Computed values

dissociation of adsorbed CHCHC to adsorbed CHC and CH on Si-terminated TiSi(210) (lattice constants b < c < a); harmonic transition-state theory on RPBE//rev-vdW-DF2; log10 of the rate constant of the forward reaction in s⁻¹ at 200 °C: -0.8; log10 of the rate constant of the forward reaction in s⁻¹ at 300 °C: 1.7; log10 of the rate constant of the forward reaction in s⁻¹ at 400 °C: 3.4; lg(k_rev/s⁻¹) at 300 °C, site-normalised, unit coverages: 6.4
gas-phase dissociation SiCl3(OMe) → SiCl3 + OCH3; B2GP-PLYP-D3(BJ)//ωB97X-D3(BJ) (remark: not checked against measurements); energy required to break the bond at T = 0 K: 5.01 eV
monoclinic P21/c Hf0.5Zr0.5O2 with 6.25% cation-site Cr doping and 1.56% of O sites vacant for charge compensation, σ = 0, single SQS configuration, Hf15Zr15Cr2O63; r2SCAN (remark: not checked against measurements); shortest lattice parameter of the pseudocubic cell: 5.129 Å; intermediate pseudocubic lattice parameter: 5.171 Å; longest pseudocubic lattice parameter: 5.319 Å
reduced-density amorphous InGaZnO4 (ρ = 4.75 g cm⁻³), In atom (neighbours O at 1.99, 2.05, 2.09 and 2.11 Å; nearest metal In at 3.21 Å; 3.85 Å from the defect) at interstitial H (charge +1; as a hydroxyl; nearest metals Ga at 2.4 Å, In at 2.7 Å, Ga at 3.3 Å, Zn at 3.5 Å and Ga at 3.7 Å); r2SCAN ΔSCF (remark: not checked against measurements; a learned potential made the glass; without the cell's charged background, about 0.2 eV higher per unit of positive charge); In 3d XPS binding energy shift vs. the mean over In atoms in the defect-free film: 0.20 eV
C-type yttrium oxide, substitutional N impurity at the O site, charge 0, spin 1/2, about C1 symmetry, nucleus: O with 4 Y at 2.26 to 2.33 Å, 3.04 Å from the atom with the most spin; HSE06; ¹⁷O A-tensor eigenvalue of smallest magnitude: -4.10 MHz; ¹⁷O principal hyperfine coupling constant (middle by magnitude): -4.14 MHz; ¹⁷O principal hyperfine coupling constant (largest in magnitude): -17.9 MHz; A_iso^core(¹⁷O): 3.72 MHz
α-alumina, complex formed by an O monovacancy and a substitutional Cl impurity at the O site, charge 0, spin 1/2, about C1 symmetry, nucleus: O with 4 Al at 1.85 to 2.05 Å, 2.95 Å from the atom with the most spin; HSE06; spin-up minus spin-down p occupation in the atom's PAW sphere: 0.023 electrons
wurtzite aluminum nitride, substitutional Hf impurity at the Al site, defect charge +1, concentration 1e20 cm⁻³, carrier-phonon scattering not included; HSE06 (partly with r2SCAN force constants) + T-matrix and Boltzmann transport (remark: the same calculation in r2SCAN missed its lab check on dopants that give free carriers; the defect's scattering is probably a little low); κ_L (⊥ c, 300 K): 111 W/(m·K); lattice thermal conductivity along the c axis at room temperature: 116 W/(m·K)
gas-phase reaction Ta(NtBu)(NEt2)3 + HF → Ta(NtBu)F(NEt2)2 + HNEt2; transition-state theory on ωB97M-V//PBE0-D3(BJ) (remark: not checked against measurements; the reactants first form a complex; the barrier from the reactants' complex may be much higher); log10 k_eff (s⁻¹) per molecule at 100 Pa co-reactant pressure and 200 °C: 5.4; log10 k_eff (s⁻¹) per molecule at 100 Pa co-reactant pressure and 300 °C: 4.8; log10 k_eff (s⁻¹) per molecule at 100 Pa co-reactant pressure and 400 °C: 4.4
the reaction SiClF3* → SiClF2* + F* on Si-terminated C54-TiSi2(111); RPBE//rev-vdW-DF2 (remark: DFT didn't follow the whole path); E_TS − E(gas-phase reactant): 1.20 eV
a free-standing (011) film of 8 cation layers cut from polar orthorhombic (Pca21) Hf0.5Zr0.5O2, polar axis c, Hf and Zr in alternate planes, with 1 × (O²⁻ added on the positive face and O²⁻ taken off on the negative face) per 37 Å² cell; r2SCAN+rVV10 (remark: not checked against measurements; includes the effect of the field from its faces' net charge; it may have no barrier to the lower form; only metastable); excess normal force per unit width per face along the 5.25 Å cell edge (positive in tension): -2.06 N/m; excess in-plane normal force per unit width per face perpendicular to the 5.25 Å cell edge (positive in tension): 5.70 N/m; absolute in-plane excess shear stress per surface parallel to the 5.25 Å cell edge: 0.26 N/m
gas-phase dissociation BMeBr2⁻ → BBr2⁻ + CH3; ωB97M-V//ωB97X-D3(BJ) (remark: not checked against measurements); dissociation energy at 0 K: 3.15 eV
aqueous [Ru(NH2OH)3(H2O)3]³⁺ ion, octahedral, doublet, ligand bound by 2 O on N and 1 amine N, protonated at O on N and amine N ×2; ligand, in any protonation state: hydroxylamine; ωB97M-V/SMD//B3LYP-D4 with no outer waters; lowest Wiberg bond order from Ru to the ligand's O on N: 0.58; highest Wiberg bond order from Ru to the ligand's O on N: 0.62; WBI of the Ru–N bond to the ligand's amino group: 0.46; smallest Ru–O(water) Wiberg bond index (WBI): 0.27; Ru–H₂O Wiberg bond order (highest value): 0.31